When the reaction Si2H6(g) + H* → Si2H5* + H2(g) (exchange with a surface group; the molecule's Si atom gives one of its own H atoms to the leaving group, and takes the surface's) at a surface Si atom on H-Si(111) surface (periodic cell with a 1.15 nm² cross section) is calculated with HSE06-D3(BJ)//r2SCAN+rVV10 with a ωB97M-V cluster correction (remark: not checked against measurements), the binding energy of the reactant to the surface (negative if bound) is -0.30 eV, the E(separated products) − E(separated reactants) is -0.30 eV, the ΔE (separated reactants → adsorbed products, before desorption) is -0.35 eV and the ΔE for desorption of the volatile product is 0.05 eV.
When the etch step *RuO + *Cl → RuOCl(g) (the Ru is an adatom, and takes Cl from the terrace) on Ru(0001) with 6.0×10¹⁴ Cl/cm² on its terrace (lateral cell area of 1.01 nm²) is calculated with r2SCAN+rVV10 (remark: not checked against measurements; a structure isn't fully relaxed; other bonds change too; the open-shell product is less sure; the product is barely a minimum), the maximum energy climb along the path through desorption, from any state to a later one is 4.25 eV.
When samarium-doped tetragonal HfO₂ (space group P42/nmc) with Sm on 12.5% of its cation sites and compensating vacancies on 3.12% of its O sites (fully relaxed, single Hf₂₈Sm₄O₆₂ SQS) is calculated with r2SCAN+rVV10 (remark: the tetragonal cell is distorted, and is tetragonal only on average; nearer to cubic than to tetragonal), the mean Bader charge on Sm atoms is 2.21 e, the mean Bader charge on Hf atoms is 2.73 e and the mean Bader charge on O atoms is -1.38 e.
We ran r2SCAN on an O atom (bonded to 1 In and 2 Zn; to 1 In and 3 Zn without the defect; 3.29 Å from the defect) at interstitial H (charge -1; as a hydroxyl; nearest metals Ga at 2.4 Å, Zn at 2.6 Å, Zn at 2.8 Å, In at 2.9 Å and Ga at 3.0 Å) in amorphous In-Ga-Zn oxide (In:Ga:Zn = 4:2:3) (remark: not checked against measurements; a learned potential made the glass; metals trap two of the electrons, and in HSE06 such forms are almost never as stable as charge +1; without the cell's charged background, about 0.2 eV higher per unit of positive charge; with the core hole its sign may differ) and found that its initial-state O 1s core-level binding energy shift relative to the O average in the defect-free film is -0.47 eV and its initial-state contribution to the O 1s binding energy shift, referenced to the same atom with no defect present is -0.77 eV.
We ran B2GP-PLYP-D3(BJ)//ωB97X-D3(BJ) on the gas-phase dissociative ionization e⁻ + Mo(allyl)(CO)2 → Mo(CO)2⁺ + allyl + 2 e⁻ (remark: not checked against measurements; a ground state's spin is unsure) and found that its 0 K thermochemical threshold energy is 10.25 eV.
We ran r2SCAN on a Ga atom (bonded to 4 O at 1.82 to 1.87 Å) in non-crystalline InGaZnO₄ formed by cooling at 270 kelvin per picosecond (defect-free quenched configuration #2) (remark: such values missed their lab check; a learned potential made the glass) and found that its ⁷¹Ga QCC (C_Q) is 9.4 MHz and its asymmetry parameter η of the electric field gradient tensor is 0.78.
We ran r2SCAN-D4//ωB97X-D3(BJ) on the gas-phase addition reaction of MoO₂Cl₂ with HI giving MoO(OH)Cl₂I (remark: not checked against measurements) and found that its ΔH_rxn at 298 K is -1.7 kJ mol⁻¹.
We ran HSE06 on r2SCAN geometries on an H atom (neighbours Zn at 1.80 Å (which has 3 O), Zn at 1.83 Å (4 O); nearest O at 2.32 and 2.42 Å) with the most spin in its sphere at interstitial H (charge 0; as H on metal; nearest metals Zn at 1.8 Å, Zn at 1.8 Å, Ga at 2.5 Å, Zn at 2.9 Å and Zn at 3.0 Å) in amorphous indium gallium zinc oxide with an atomic ratio of In:Ga:Zn = 1:1:2 (remark: a learned potential made the glass; the structure isn't a minimum in HSE06; this form is never the stable one in HSE06) and found that its s-channel spin population in the atom's projector augmented-wave sphere is 0.236 electrons.
We ran ωB97M-V//ωB97X-D3(BJ) on electron-impact ion-pair formation from gas-phase GeF(OH)₂ giving Ge(OH)₂⁺ and F⁻ (remark: not checked against measurements) and found that its 0 K thermochemical threshold energy is 9.42 eV.
When the gas-phase dissociative ionization e⁻ + GaCl3(OMe2) → GaCl2(OMe2) + Cl⁺ + 2 e⁻ is calculated with r2SCAN-D4//ωB97X-D3(BJ) (remark: not checked against measurements), the 0 K thermochemical threshold energy is 17.39 eV.
When the gas-phase silylation Co(CH2CHCH2)(CO)3 + SiH2Cl2 → Co(SiHCl2)(CO)3 + CH3CHCH2 is calculated with ωB97X-D3(BJ), the entropy change of the reaction at 298 K and 1 bar is 22.9 J/(mol K) and the ΔZPE of reaction is 1.8 kJ mol⁻¹.
We ran ωB97X-D3(BJ) on gaseous Co(tBu-dad)⁺ (triplet, cation of: (1,4-di-tert-butyl-1,4-diazabutadiene)cobalt) and found that its zero point energy (ZPE) is 7.932 eV.
We ran CCSD(T)//ωB97X-D3(BJ) on the gas-phase dissociative ionization e⁻ + SnH(OH)3 → Sn(OH)3 + H⁺ + 2 e⁻ (remark: not checked against measurements) and found that its 0 K thermochemical threshold energy is 16.70 eV.
When a C–Si defect pair (C_O–Si_Hf) in m-HfO₂ (charge +1, spin 1/2, on the O site with 4 Hf at a mean 2.20 Å, about C1 symmetry, nucleus: O with 3 Hf at 2.06 to 2.16 Å, 2.85 Å from the atom with the most spin) is calculated with PBEsol on HSE06 geometries (remark: this charge is never the stable one), the isotropic hyperfine interaction with the oxygen-17 nucleus is -4.95 MHz, the oxygen-17 anisotropic hyperfine constant b, defined by A∥ = a + 2b is -1.62 MHz, the ¹⁷O quadrupole coupling constant is 0.89 MHz and the Voronoi atomic spin population ρ is 0.012 electrons.
When a Si atom (bonded to 1 H at 1.47 Å, 2 Ge at 2.36 Å and 1 Si at 2.40 Å; 0.6 Å into the Si0.75Ge0.25 from the Si0.75Ge0.25/SiO2 interface at the channel's lower face) in a stack of HfO₂/SiO₂/Si₀.₇₅Ge₀.₂₅(001) (channel strained to Si) is calculated with r2SCAN ΔSCF on HSE06 geometries (remark: atoms' shifts narrowly missed their lab check; one small model of the interface; the alloy is an ordered stand-in; the frozen core made Si's shifts 12% too large in test molecules), the Si 2p chemical shift from the average binding energy in the bulk-like region of the Si₀.₇₅Ge₀.₂₅ is 0.02 eV.
We ran rev-vdW-DF2//r2SCAN+rVV10 on the etch step (*Ge)(*GeH)(*Si)SiF + HF(g) → (*Ge)(*Si)SiF2 + *GeH2 (HF breaking the Si-Ge dimer bond) on Si₀.₅Ge₀.₅(100)(2×1) with one H per dimer atom (initial Si site coordination: 1 F at 1.61 Å + 1 Si at 2.36 Å + 2 Ge at 2.39/2.45 Å, A_cell = 1.22 nm²) (remark: not checked against measurements; one random arrangement of the alloy) and found that its adsorption energy E_ads prior to reaction, with negative values for exothermic adsorption is -0.33 eV and its reaction energy from the separated reactants to the product is -1.35 eV.
When an O atom (bonded to 2 Ga and 2 Zn; to 2 Ga and 1 Zn without the defect; 2.96 Å from the defect) at an O vacancy (charge 0; the missing O was bonded to 2 Ga and 1 Zn; nearest metals Ga at 1.4 Å, Zn at 1.8 Å, Ga at 2.1 Å, Ga at 3.3 Å and Zn at 3.3 Å) in amorphous oxide of Ga and Zn in the atomic ratio 1:1 is calculated with LAK on r2SCAN geometries (remark: such values missed their lab check; a learned potential made the glass), the nuclear quadrupole coupling constant C_Q of ¹⁷O is -3.37 MHz.
We ran HSE06-D3(BJ)//r2SCAN+rVV10 on the reaction O-H* + AlEt3 → O-AlEt2* + C2H6 (first ligand exchange) on hydroxylated alpha-Al₂O₃ (0001) surface with 15.3 bridging OH groups per square nanometre (1.37 nm² slab cell) (remark: r2SCAN+rVV10 missed its lab check on barriers; a higher saddle may lie on the way) and found that its energy barrier measured from the adsorbed state is 0.71 eV, its transition-state energy relative to the separated reactants is -1.19 eV and its barrier for the back reaction of the adsorbed products is 1.60 eV.
We ran r2SCAN+rVV10 on enol acetylacetone adsorbed on clean Pd(111) (molecular adsorption, coverage 0.95 nm⁻²) and found that its closest bonding distance of adsorbate C to surface Pd is 2.19 Å, its closest bonding distance of adsorbate O to surface Pd is 2.17 Å, its largest change in C-O bond length on adsorption is 0.063 Å, its largest C-C bond length change, adsorbed minus free molecule is 0.054 Å and its largest change in O-H bond length on adsorption is -0.036 Å.
We ran PW6B95-D3(BJ)//ωB97X-D3(BJ) on the entrance-channel complex of the gas-phase HfI₄ + SiH(OSiH₃)₃ → Hf(Si(OSiH₃)₃)I3 + HI reaction (singlet; second reactant: a molecular model of a hydride; surface modeled: silica) (remark: not checked against measurements) and found that its enthalpy at 298 K with respect to the infinitely separated reactants is -49.4 kJ mol⁻¹.
We ran r2SCAN+rVV10 on the band of the rock of NH2 bonded to Si (the higher in wavenumber of 2 such; one mode per cell) at the reacting site after the step N-H* + SiMe3(NMe2) → N-SiMe2(NMe2)* + CH4 on β-Si₃N₄(0001) with 6.0 NH₂/nm² and 6.0 NH/nm² (lateral cell size 1.5 nm²) (remark: not checked against measurements; the product may have lower forms) and found that its IR intensity per cell with the field normal to the surface is 13 km/mol.
When full-Heusler ScPd₂Sn (after r2SCAN structural relaxation) is calculated with LAK, the ρ₀λ product (constant mean free path approximation) is 13.9 ×10⁻¹⁶ Ω m².
We ran RPBE on r2SCAN geometries on vacancy-mediated Cu diffusion in molybdenum phosphide (MoP) [P6̄m2] (Mo-site substitutional–vacancy pair, vacancy also on the Mo site) (remark: the same calculation in r2SCAN missed its lab check; a structure wasn't relaxed in its final electronic state; a saddle isn't fully relaxed) and found that its extrinsic diffusion activation energy (fixed vacancy concentration) is 3.56 eV.
We ran r2SCAN ΔSCF on r2SCAN+rVV10 geometries on a C atom (in C6H15HfO3; bonded to 2 H, O and C; one of 3 alike) of the adsorbed product of the step O-H* + Hf(OEt)4 → O-Hf(OEt)3* + EtOH on OH-terminated α-cristobalite SiO₂(101) bearing 4.9 single Si–OH groups per square nanometer (surface coverage 0.61 nm⁻²) (remark: its lab check passed, but had no case like this; the product may have lower forms) and found that its C 1s binding energy (referenced to the vacuum level of the adsorbate-free surface, calibrated to one measured line) is 291.74 eV.
We ran PBE0-D3(BJ)/SMD//B3LYP-D4 on the aqueous cleavage of the Zn-O bond of Zn(OH)(H2O)2-OGa(OH)2(H2O) (a cluster model of an oxide of In, Ga, Zn or Sn, such as IGZO or ITO) by F⁻ (explicit solvation by 3 further H2O, 1 mol dm⁻³ etchant, mechanism in which the metal first coordinates the new ligand) (remark: this method missed its lab check; the change with temperature is unreliable; the metal has fewer neighbors than in many solids, so may react far more easily than its film; the metal may hold too few waters; ωB97M-V's barriers on metals are below measured ones; forms with a further bridge, which can be much lower, were left out) and found that its common logarithm of the transition-state theory (TST) rate per bond per second in 1 molar etchant at 80 °C is 6.9.
We ran r2SCAN-D4/SMD//B3LYP-D4 on rupture of the silicon–oxygen bond of the low-k organosilicate model compound Si(CH₃)(OH)₂-OSiH₃ by the combined action of H₃PO₄ and H₃O⁺ in an aqueous medium (3 additional explicit water molecules, 1 M preassociated etchant, associative pathway) (remark: this method missed its lab check; the change with temperature is unreliable) and found that its log10(k_Eyring/s⁻¹) per bond at 80 °C with 1 mol/L pre-associated etchant is 1.3 and its log10(k_Eyring/s⁻¹) per bond at 160 °C with 1 mol/L pre-associated etchant is 1.4.
We ran DD-PBE0 on HSE06 geometries on Al substituting for Ti (Al_Ti) in rutile TiO₂ (charge 0, spin 1/2, about C1 symmetry, nucleus: O with 3 Ti at 1.90 to 2.02 Å, 2.77 Å from the atom with the most spin, mean of 2 alike) and found that its isotropic hyperfine interaction with the oxygen-17 nucleus is -4.34 MHz, its oxygen-17 anisotropic hyperfine constant b, defined by A∥ = a + 2b is -4.90 MHz and its Voronoi atomic spin population ρ is 0.028 electrons.
We ran RPBE//rev-vdW-DF2 on Cl atom transfer from adsorbed Al(CH₃)₂BrCl to the Al-terminated Al₃Ti(110) surface, leaving Al(CH₃)₂Br* (remark: the path may rise further; only an estimate, as no saddle converged; further bonds break past the saddle) and found that its activation energy from the adsorbed reactant is 0.69 eV.
When the gas-phase dissociative ionization e⁻ + In(O)Me → InMe + O⁺ + 2 e⁻ is calculated with CCSD(T)//ωB97X-D3(BJ) (remark: not checked against measurements), the 0 K thermochemical threshold energy is 16.95 eV.
We ran rev-vdW-DF2 on the (001) surface of VAl3 [I4/mmm] (outer planes as cut: Al2/AlV/Al2/AlV at depths of 0.0/2.1/4.1/6.2 Å, axes: 3.8 × 3.8 × 8.3 Å) (remark: not checked against measurements) and found that its work function φ is 4.38 eV.
We ran PBEsol on Au [Fm3̄m] (sheared along [110] on (001), cell otherwise free to relax) (remark: the same calculation in r2SCAN missed its lab check; in r2SCAN an instability sets in before the peak) and found that its ideal shear strength (first maximum of the true stress) is 2.64 GPa.
We ran RPBE//rev-vdW-DF2 on the reaction HCl* + O* → OH* + Cl* on Si-terminated MnP-type RhSi(011) (axes b < a < c) and found that its activation energy relative to the separately adsorbed reactants is 0.05 eV.